- FeSi-type RuGe, Ge-site Cl, x_Cl = 12.5%: PBEsol total magnetic moment per cell 0.980 Bohr magnetons, maximum spin magnetic moment on a single atom 0.139 Bohr magnetons